At the HSE level, MnGa2Se4 (I-4) ((001) in-plane biaxial strain of -2.4%) shows a lattice strain perpendicular to the (001) planes of 2.519 %.

At the WC level, CaCdO2 (P3121) (remark: doubtful) shows a directionally averaged hole effective mass (harmonic mean) of 3.200 m_e.

According to GGA-PBEsol, Ba2Bi2O5 (P4/mmm) has a G_VRH of 41.18 GPa, a VRH-averaged elastic modulus E of 106.5 GPa, a stiffness matrix element C11 of 213.7 GPa, a stiffness matrix element C12 of 61.73 GPa, a stiffness matrix element C13 of 28.67 GPa and a stiffness matrix element C33 of 136.4 GPa.

At the HISS level, ScPtNiGa (P-6m2) shows a calculated band-gap energy of 0.0 eV.

At the vdW-DF3-opt1 level, TaAu (P4/nmm) (remark: doubtful) shows a Fermi-surface average of vF of 4.972 10⁵ m/s.

According to GGA-PBEsol, Ga8AsN7 (P3m1) has a highest Gamma-point phonon wavenumber of the calculated cell of 631.6 cm⁻¹ and a ΔH_mix relative to GaN (P63mc) and GaAs (P63mc) of 157.8 meV per atom.

At the r²SCAN level, Si3CGe2 (I-4m2) (-3.6% [110] uniaxial strain) shows a lowest zone-center optical phonon frequency (negative if imaginary) of 96.92 cm⁻¹.

According to GGA-PBEsol, Hf2TiSiO8 (I-4m2) has a B0 of 222 GPa.